First-principles data

FeGa [P4/mmm]
functional: r2SCAN meta-GGA
net magnetic moment: 0.0 μB/atom

Ba3Lu4O9 [R3]
functional: DFT (PBE)
net magnetic moment: 0.0 μB/atom

Gd₃CoAl₃Ge₂ [P6̄2m]
functional: r2SCAN meta-GGA
net magnetic moment: 0.0 μB/atom

GdCoSi₃ [I4mm]
functional: r2SCAN meta-GGA
net magnetic moment: 0.0 μB/atom